DFT-HSE06 predicts that C8H7CoNO5 (P-1) has a computed lowest direct bandgap of 3.59 eV.
DFT-r2SCAN predicts that ScAl2B28 (P1) has a hole effective mass mh* at 5° to the [1−1−1] axis of 1.2 mₑ, a hole effective mass mh* at 18° to the [110] axis of 2.4 mₑ and a hole effective mass mh* at 8° to the [101] axis of 4.8 mₑ.